First-principles data

amorphous In-Zn mixed oxide with a molar In-to-Zn ratio of 1:5, Zn atom (neighbours O at 1.92, 1.96 and 1.97 Å; nearest metal Zn at 2.91 Å; 4.09 Å from the defect) at an O vacancy holding one H (charge 0; as H on metal; the missing O was bonded to 1 In and 3 Zn; nearest metals Zn at 1.9 Å, Zn at 2.2 Å, Zn at 2.2 Å, In at 2.7 Å and Zn at 3.1 Å) by DFT (r2SCAN) (remark: not checked against measurements; a learned potential made the glass; it may ionize in a larger cell; the isotropic part lacks core polarization; this form is never the stable one in HSE06) → isotropic ⁶⁷Zn hyperfine coupling constant 159 MHz, smallest-magnitude principal value of the ⁶⁷Zn hyperfine tensor 151 MHz, zinc-67 principal hyperfine parameter A of intermediate magnitude 154 MHz, largest-magnitude principal value of the ⁶⁷Zn hyperfine tensor 172 MHz
glassy GeS2, reaction S-S + H2O → S-OH + H-S of one molecule with one S-S bond, at one 2.05 Å bond picked for a low product, with the attacked S bonded to 2 S, and the leaving S to 1 S and 1 Ge at an angle of 98° to the bond by transition-state theory on r²SCAN+rVV10 (remark: not checked against measurements; a learned potential made the glass; may be several orders of magnitude too high; no tunnelling or back reaction) → log10 of the rate constant in s⁻¹ from the pre-reaction complex at 25 °C -25.7, log₁₀ of the pseudo-first-order rate constant per bond in s⁻¹, in equilibrium with gas at 1 bar and 25 °C -26.1
amorphous In-Ga-Zn oxide (In:Ga:Zn = 4:2:3), Ga atom (bonded to 4 O; 3.39 Å from the defect) at interstitial H (charge -1; as a hydroxyl; nearest metals Zn at 2.4 Å, In at 2.7 Å, In at 2.8 Å, In at 2.8 Å and Ga at 3.4 Å) by DFT (r2SCAN) (remark: such values missed their lab check; a learned potential made the glass; it may ionize in a larger cell; metals trap two of the electrons, and in HSE06 such forms are almost never as stable as charge +1; includes a lasting rearrangement of the glass) → nuclear quadrupole coupling constant C_Q of ⁷¹Ga -13.9 MHz, electric field gradient asymmetry parameter 0.47
AlCl3 adsorption on NiAl(110) terminated by both Al and Ni, bearing 3.0 preadsorbed ethylcyclopentadienyl ligands per nm², in-plane cell area 1.64 nm² by RPBE//rev-vdW-DF2 (remark: the same calculation in rev-vdW-DF2 missed its lab check on clean surfaces) → adsorption energy E_ads (negative = bound) -0.16 eV
glassy Hf2Si2O5N2, reaction Si-O + NH3 → Si-NH2 + H-O of one molecule with one Si-O bond, one 1.61 Å bond selected for a low-lying TS, attacked Si [3 O, 1 N], leaving O [1 Si, 1 Hf], angle 166° to the bond by rev-vdW-DF2 on r²SCAN+rVV10 geometries (remark: barely checked against measurements; a learned potential made the glass; other bonds change too; probably about 0.2 eV too low, to judge by coupled cluster on molecules; the search is unsure in glasses with a metal; the highest of 2 saddles; the attacked bond doesn't fully break; a higher saddle may lie on the way) → ΔE‡ (relative to the separated gas molecule and glass) 0.64 eV
the reaction Si3H8* → SiH3SiH2* + SiH3* on Co/Si-terminated CoSi(100) precovered with 3.2 Me-amd per nm², 1.56 nm² cell, Me-amd: N,N'-dimethylacetamidinate by harmonic transition-state theory on RPBE//rev-vdW-DF2 (remark: the layer has a lower arrangement that the search missed; the barrier may be far too high, as the path may not begin at the reactant's lowest pose; the barrier may be too low, as DFT didn't follow the whole path) → log10 of the backward rate constant in site⁻¹ s⁻¹ at 300 °C and unit coverages -18.1, log10 of the reactive uptake coefficient at 300 °C, excluding site blocking by the layer -46.1
the gas-phase dissociation MgCp2(NH3)⁺ → MgCp2 + NH3⁺ by ωB97M-V//ωB97X-D3(BJ) (remark: not checked against measurements) → 0 K dissociation energy 3.34 eV
amorphous In-Ga-Zn-O (In:Ga:Zn = 1:1:4), O vacancy (charge 0) by DFT (r2SCAN) (remark: not checked against measurements; a learned potential made the glass; with the core hole its sign may differ; some sites may ionize in a larger cell; some sites include a lasting rearrangement of the glass) → initial-state ΔEB(O 1s) (mean for the defect's O neighbors within 4 Å, referenced to the same atoms in the defect-free cell, averaged over 25 sites) 0.01 eV, initial-state O 1s binding energy shift (averaged over O atoms within 4 Å of the defect, relative to the same atoms in the defect-free structure, minimum of 25 sites) -0.27 eV, initial-state ΔEB(O 1s) (mean for the defect's O neighbors within 4 Å, referenced to the same atoms in the defect-free cell, highest of 25 sites) 0.21 eV, 1σ of the initial-state O 1s ΔBE across 25 sites (mean over O within 4 Å of the defect, vs. the same atoms without the defect) 0.10 eV
non-crystalline In2O3, O atom (bonded to 3 In; to 4 In without the defect; 3.60 Å from the defect) at an O vacancy with one H 2.8 Å away (charge -1; as H on metal; the missing O was bonded to 4 In; the metals nearest to the vacant site are In at 1.8 Å, In at 2.1 Å, In at 2.1 Å, In at 2.6 Å and In at 3.7 Å) by HSE06 on r²SCAN geometries (remark: such values missed their lab check; a learned potential made the glass; it may ionize in a larger cell; metals trap two of the electrons, and in HSE06 such forms are almost never as stable as charge +1) → oxygen-17 quadrupolar coupling C_Q 5.51 MHz
a 2-atom Au cluster on bare CoSi2(111), ending in a Si-Co-Si trilayer, unreacted with the surface by RPBE (remark: the same calculation in r2SCAN+rVV10 missed its lab check; the heaped form may be barely stable, or a saddle) → flat-lying to heaped or upright conversion energy 1.10 eV
third intermediate in the aqueous cleavage of the Si-O bond of Si(OH)F2-OSiH3 (a cluster model of SiO2) by acid hydrolysis with H3O⁺, 6 further explicit waters, etchant at 1 mol/L, associative path; at this point: adduct by ωB97M-V/SMD//B3LYP-D4 → Wiberg bond index (WBI) for the Si-O bond to the departing group 0.36, intrinsic atomic orbital (IAO) charge on the Si center 1.98 e, charge of the departing O atom in the intrinsic atomic orbital basis -0.85 e
interstitial H in amorphous Ga-Zn oxide (Ga:Zn = 1:2), 156-atom sample no. 5 by HISS + transition-state theory with r²SCAN prefactors (remark: a learned potential made the glass; the activation energy is too high, to judge by measurements) → common logarithm of the defect's diffusion coefficient in cm² s⁻¹, charge state +1, 100 °C -19.5, common logarithm of the defect's diffusion coefficient in cm² s⁻¹, charge state +1, 200 °C -15.9, common logarithm of the defect's diffusion coefficient in cm² s⁻¹, charge state +1, 300 °C -13.5, common logarithm of the defect's diffusion coefficient in cm² s⁻¹, charge state +1, 400 °C -11.9
amorphous Ga-Zn mixed oxide with a molar Ga-to-Zn ratio of 5:1, O atom (bonded to 3 Ga; 3.53 Å from the defect) at interstitial H (charge -1; as H on metal; nearest metals Ga at 1.6 Å, Ga at 1.6 Å, Ga at 2.9 Å, Ga at 3.0 Å and Ga at 3.3 Å) by HSE06 on r²SCAN geometries (remark: such values missed their lab check; a learned potential made the glass; usually not the lowest form at this charge) → oxygen-17 quadrupolar coupling C_Q 5.00 MHz
clean β-Si3N4(10-10) slab, C atom (in C6H17HfN3; bonded to 2 H and N, and to N of the surface) of reacted Hf(NMe2)4 (split into C6H17HfN3 (on N and Si), H (on N) and C2H6N (on Si)), adsorbed at a surface density of 0.76 × 10¹⁴ per cm² by r²SCAN ΔSCF on r²SCAN+rVV10 geometries (remark: its lab check passed, but had no case like this; other products may be lower) → EB(C 1s) (adsorbate-free surface E_vac = 0, calibrated to one experimental line) 292.34 eV
amorphous In-Ga mixed oxide with a molar In-to-Ga ratio of 2:1, Ga atom (bonded to 5 O; 3.46 Å from the defect) at an O vacancy holding one H (charge -1; as H on metal; the missing O was bonded to 2 In and 2 Ga; nearest metals In at 1.9 Å, Ga at 1.9 Å, Ga at 2.1 Å, In at 2.6 Å and Ga at 3.5 Å) by LAK on r²SCAN geometries (remark: such values missed their lab check; a learned potential made the glass; metals trap two of the electrons, and in HSE06 such forms are almost never as stable as charge +1) → nuclear quadrupole coupling constant C_Q of ⁷¹Ga -20.4 MHz
single Re adatom on clean AlN(10-10) by transition-state theory on PBEsol with r²SCAN+rVV10's prefactor (remark: the same calculation in r2SCAN+rVV10 missed its lab check on barriers; assumes that the spin changes freely along the path; functionals disagree on its spin) → single-path hopping rate in the second most favorable direction at 25 °C 2.3e-24 s⁻¹, single-path hopping rate in the second most favorable direction at 100 °C 6.2e-17 s⁻¹, single-path hopping rate in the second most favorable direction at 250 °C 1.8e-08 s⁻¹, single-path hopping rate in the second most favorable direction at 400 °C 0.00090 s⁻¹